DFT results

Calculations on the reaction Mo(CO)6 → Mo(CO)5* + CO at a full inhibitor layer of HCOOH (bound by HCOOH + OH* → CHO2* + H2O; 4.1 per nm²) on amorphous SiO2 surface bearing 4.1 OH groups per nm² (1.45 nm² supercell) with HSE06-D3(BJ)//r2SCAN+rVV10 (remark: not checked against measurements; an unconfirmed saddle; one patch of a glass that a learned potential made; the slab has a lower form) yield a transition-state energy (relative to the separated reactants) of 0.85 eV, an activation barrier (from the adsorbed state) of 1.45 eV and a shift of the transition-state energy by the inhibitor (inhibited less uninhibited surface, each at its best site) of 0.60 eV.